Crystal & Case & Method & Zero-point energy contribution to the adsorption energy prior to reaction [eV] \\
\hline
bare tetragonal SrTiO3(001), TiO2-ended & etch step *TiBr + HBr(g) → *TiBr-Br + H (on 1 O) (HBr splitting its H-Br bond; once the site has reacted with 1 HBr), 1.21 nm² cell & r2SCAN+rVV10 & 0.04 \\